DFT results

According to HSE06 at r²SCAN's lattice, a substitutional Sn impurity at the In site adjacent to an O interstitial (Sn<sub>In</sub>–O<sub>i</sub>) in monoclinic indium gallium zinc oxide (InGaZnO<sub>4</sub>) (P2/m, monoclinic) (Ga and Zn ordered in rows, charge +1, C1 symmetry, local vibrational mode: the only one, mainly a stretch of O-O) (remark: its lab check passed, but had no case like this; the structure may be metastable in r2SCAN) has a harmonic wavenumber of 1089 cm⁻¹.
According to rev-vdW-DF2, the band of the antisymmetric Ru-S stretch of S bonded to C and three Ru (one mode per cell) at the reacting site after the step EtSH → SEt* + H* (EtSH dissociates at a bond to H) on bare Ru(0001) (1.0 nm² cell) (remark: such values missed their lab check in r2SCAN+rVV10; the product may have lower forms) has a harmonic wavenumber of 298 cm⁻¹.
According to GGA-PBEsol, the band of the antisymmetric Si-N stretch of NH bonded to two Si (mixed with the bend of NH bonded to two Si; one mode per cell) at the reacting site before the step N-H* + MoF6 → N-MoF5* + HF on β-Si3N4(0001) with 6.0 NH2 and 6.0 NH per nm² (1.5 nm² cell) (remark: such values missed their lab check in r2SCAN+rVV10; less sure, as it couples to atoms that were held) has a harmonic wavenumber of 931 cm⁻¹.
At the RPBE at r²SCAN's lattice level, As on N's site next to interstitial H in wurtzite GaN (P63mc) (charge -1, Cs symmetry, local vibrational mode: the 2nd highest of 3) shows a harmonic wavenumber of 1319 cm⁻¹.
According to r²SCAN+rVV10, the band of the S-H stretch of SH2 bonded to Zn (the 2nd highest in wavenumber of 6 such; 3 modes per cell) on zinc-blende ZnS(110), with one H2S for each top Zn, a third of them split into SH and H (1.2 nm² cell) has an ω<sub>harm</sub> (intensity-weighted mean) of 2431 cm⁻¹, an anharmonic wavenumber estimated from a Morse potential of 2284 cm⁻¹ and a ν̃_harm with H replaced by ²H of 1746 cm⁻¹.
According to rev-vdW-DF2, the band of the symmetric N-H stretch of hydrogen-bonded NH2 bonded to Si (one mode per cell) at the reacting site after the step N-H* + Hf(NEtMe)4 → N-Hf(NEtMe)3* + HNEtMe on NH<sub>2</sub>-terminated α-cristobalite SiO<sub>2</sub>(101) (4.9 NH<sub>2</sub>/nm²) (cell area 1.6 nm²) (remark: such values missed their lab check in r2SCAN+rVV10; one of several forms of this termination; the product may have lower forms) has a harmonic wavenumber of 3308 cm⁻¹.
At the rev-vdW-DF2 level, the band of the antisymmetric deformation of CH3 bonded to Si (6 modes per cell) at the reacting site after the step O-H* + SiMe3(NMe2) → O-SiMe3* + HNMe2 on hydroxylated monoclinic ZrO<sub>2</sub>(-111) (bridging OH density 4.5 nm⁻²) (cell area 1.3 nm²) (remark: such values missed their lab check in r2SCAN+rVV10; the product may have lower forms) shows an ω<sub>harm</sub> (intensity-weighted mean) of 1405 cm⁻¹.
At the ωB97X-D3(BJ) level, gaseous ScFCl2 (name: dichlorofluoroscandium) shows a harmonic wavenumber of normal mode 1 of 6 in order of increasing frequency of 84 cm⁻¹, a harmonic wavenumber of normal mode 2 of 6 in order of increasing frequency of 98 cm⁻¹, a harmonic wavenumber of normal mode 3 of 6 in order of increasing frequency of 137 cm⁻¹, a harmonic wavenumber of normal mode 4 of 6 in order of increasing frequency of 389 cm⁻¹, a harmonic wavenumber of normal mode 5 of 6 in order of increasing frequency of 494 cm⁻¹ and a harmonic wavenumber of normal mode 6 of 6 in order of increasing frequency of 718 cm⁻¹.
According to ωB97X-D3(BJ), gaseous PCl2Br (name: bromodichlorophosphine) has a harmonic wavenumber of normal mode 1 of 6 in order of increasing frequency of 159 cm⁻¹, a harmonic wavenumber of normal mode 2 of 6 in order of increasing frequency of 170 cm⁻¹, a harmonic wavenumber of normal mode 3 of 6 in order of increasing frequency of 241 cm⁻¹, a harmonic wavenumber of normal mode 4 of 6 in order of increasing frequency of 430 cm⁻¹, a harmonic wavenumber of normal mode 5 of 6 in order of increasing frequency of 528 cm⁻¹ and a harmonic wavenumber of normal mode 6 of 6 in order of increasing frequency of 533 cm⁻¹.
According to PBEsol at r²SCAN's lattice, a substitutional C impurity at the Al site adjacent to a substitutional F impurity at the O site (C<sub>Al</sub>–F<sub>O</sub>) in α-Al<sub>2</sub>O<sub>3</sub> (charge +2, C1 symmetry, local vibrational mode: the 2nd highest of 3) (remark: its lab check passed, but had no case like this) has a harmonic wavenumber of 1376 cm⁻¹.
At the GGA-PBEsol level, the band of the Hf-Cl stretch of Cl bonded to Hf (mixed with the motion of the slab's own bonds; the higher in wavenumber of 2 such; one mode per cell) at the reacting site after the step N-H* + HfCl4 → N-HfCl3* + HCl on Si(100)-(2×1) with 0.5 ML NH<sub>2</sub> and 0.5 ML H (one of each on every dimer, NH<sub>2</sub> all on one side of the row) (cell area 1.2 nm²) (remark: the product may have lower forms; less sure, as it couples to atoms that were held) shows a harmonic wavenumber of 376 cm⁻¹.
According to RPBE at r²SCAN's lattice, a substitutional Y impurity at the Hf site adjacent to H in an interstitial position (Y<sub>Hf</sub>–H<sub>i</sub>) in monoclinic HfO<sub>2</sub> (charge 0, C1 symmetry, local vibrational mode: the 2nd highest of 2, a bend or wag of H across its bond to O) has a harmonic wavenumber of 866 cm⁻¹.
According to ωB97X-D3(BJ), gaseous CoOF2⁺ (triplet, cation of: difluorooxocobalt) (remark: lacks the spin-orbit correction) has a harmonic wavenumber of normal mode 1 of 6 in order of increasing frequency of 75 cm⁻¹, a harmonic wavenumber of normal mode 2 of 6 in order of increasing frequency of 98 cm⁻¹, a harmonic wavenumber of normal mode 3 of 6 in order of increasing frequency of 137 cm⁻¹, a harmonic wavenumber of normal mode 4 of 6 in order of increasing frequency of 274 cm⁻¹, a harmonic wavenumber of normal mode 5 of 6 in order of increasing frequency of 737 cm⁻¹ and a harmonic wavenumber of normal mode 6 of 6 in order of increasing frequency of 881 cm⁻¹.
At the rev-vdW-DF2 level, the band of the skeletal bend at Hf bonded to three N and O (mixed with the torsion of CH3 bonded to N; skeletal bend at N bonded to two C and Hf; one mode per cell) at the reacting site after the step O-H* + Hf(NMe2)4 → O-Hf(NMe2)3* + HNMe2 on Ge(100)-(2×1) with 0.5 ML OH and 0.5 ML H (one of each on every dimer, OH all on one side of the row) (cell area 1.3 nm²) (remark: the product may have lower forms) shows a harmonic wavenumber of 317 cm⁻¹.
According to r²SCAN+rVV10, the band of the skeletal bend at S bonded to C and three Co (mixed with the Co-S stretch of S bonded to C and three Co; skeletal bend at Co bonded to 9 Co and S; one mode per cell) at the reacting site after the step EtSH → SEt* + H* (EtSH dissociates at a bond to H) on pristine Co(0001) (cell area 0.8 nm²) (remark: such values missed their lab check in r2SCAN+rVV10; the product may have lower forms) has a harmonic wavenumber of 379 cm⁻¹ and a ν̃_harm with H replaced by ²H of 355 cm⁻¹.
According to ωB97X-D3(BJ), gaseous In(O)H⁻ (doublet, anion of: hydridooxoindium) has a harmonic wavenumber of normal mode 1 of 3 in order of increasing frequency of 394 cm⁻¹, a harmonic wavenumber of normal mode 2 of 3 in order of increasing frequency of 666 cm⁻¹ and a harmonic wavenumber of normal mode 3 of 3 in order of increasing frequency of 1349 cm⁻¹.